Q: What does DFT-LDA give for Cd₂Zn₂Te₃Se [R3m]?
A: The me* is 0.06 m_e.

Q: What does LAK give for beta-tritin tetranitride [P6₃/m]?
A: The me* is 0.12 m_e.

Task: estimate the r²SCAN result for Na4SiGeSO5 [Cm].
Answer: me* 0.45 m_e

Task: estimate the GGA-PBE result for NaLiSe [F4̄3m].
Answer: me* 0.26 m_e

Task: estimate the r²SCAN result for LaGaTe₃ [P3m1].
Answer: me* 0.44 m_e

Q: What does PBE+D3(BJ) give for a sheet of gallium monosulfide [R3̄m] (3-layer stack)?
A: The me* is 0.20 m_e.

Q: What does AM05 give for Cu8O2SeS [F-43m]?
A: The me* is 0.53 m_e.

Q: What does revTPSS give for SnBiSbTe₄ [R3m] (remark: doubtful: the gap is so narrow that the bands may be inverted)?
A: The me* is 0.11 m_e.

Q: What does optB88-vdW give for vanadium(V) oxide arsenate [Pmn2₁] (remark: doubtful)?
A: The me* is 5.33 m_e.

Q: What does vdW-DF-cx give for NaSbO2 [C2/c]?
A: The me* is 0.42 m_e.

Task: estimate the r²SCAN result for Ga3AlN3P [Cm].
Answer: me* 0.19 m_e

Task: estimate the PBE+D3(BJ) result for SnGeSe₂S₂ [C2].
Answer: me* 0.27 m_e

Task: estimate the PBE+D3 result for a sheet of Sb₄S₃Se₃ [P2/m] (2-layer stack).
Answer: me* 0.14 m_e

Task: estimate the GGA-PBEsol result for In₂Hf₂O₇ [C2/m].
Answer: me* 0.46 m_e

Task: estimate the r²SCAN result for Li₂CdSnS₄ [Pmn2₁].
Answer: me* 0.29 m_e

Q: What does GGA-PBE give for Ga4AlAs4Sb [Cm]?
A: The me* is 0.04 m_e.

Q: What does GGA-PBE give for LuGe2NbO8 [I-4m2]?
A: The me* is 2.02 m_e.

Task: estimate the GGA-PBEsol result for MgZnSe₂ [R3̄m].
Answer: me* 0.22 m_e

Q: What does r²SCAN give for Ba₂SiGeO₆ [P2₁]?
A: The me* is 0.45 m_e.

Task: estimate the DFT-LDA result for In₄GaBP₃As₃ [Cm] (remark: doubtful: the gap is so narrow that the bands may be inverted).
Answer: me* 0.04 m_e

Task: estimate the r²SCAN result for YSc₄N₅ [I4/m] (remark: doubtful).
Answer: me* 0.24 m_e

Q: What does DFT-LDA give for a sheet of 2H-molybdenum(IV) telluride (2-layer stack)?
A: The me* is 0.54 m_e.

Q: What does r²SCAN give for TiWO₅ [Pmn2₁]?
A: The me* is 0.84 m_e.

Task: estimate the r²SCAN result for Ti₂GeO₆ [C2] (remark: doubtful).
Answer: me* 1.91 m_e